Computed values

HSE12s predicts that tetragonal Zr8CuNiGa2 (P422) has a mean density of states in a window of roughly ±0.4 eV centred on E_F of 0.971 states/eV per atom.